Calculations on an O atom (bonded to 3 In at 2.09 to 2.21 Å) in amorphous In-Ga-Zn oxide (In:Ga:Zn = 10:1:1) (defect-free, quenched sample 7) with r²SCAN (remark: such values missed their lab check; a learned potential made the glass) yield a quadrupole coupling C_Q of ¹⁷O of -2.88 MHz and a field-gradient asymmetry η of 0.85.
Calculations on an O atom (bonded to 1 In and 2 Ga at 1.81 to 2.44 Å) in non-crystalline In-Ga oxide of metal composition In:Ga = 1:5 (melt-quench model no. 5, without defects) with r²SCAN (remark: such values missed their lab check; a learned potential made the glass) yield a quadrupole coupling C_Q of ¹⁷O of 6.70 MHz and a field-gradient asymmetry η of 0.50.